First-principles data

PBEsol+DMFT run on Gd-Ni-Sn compound GdNiSn in P63/mmc, hexagonal finished: maximum long-time d-shell magnetic moment in the paramagnetic phase = 0.087 μ_B, instantaneous d-shell moment (maximum over sites) = 1.010 μ_B, quasi-particle mass in units of the bare band mass = 1.268
PBEsol+DMFT run on HfNbSi2C4 in Pm, monoclinic, 1 + 1 superlattice finished: maximum long-time d-shell magnetic moment in the paramagnetic phase = 0.125 μ_B, instantaneous d-shell moment (maximum over sites) = 1.644 μ_B, quasi-particle mass in units of the bare band mass = 1.061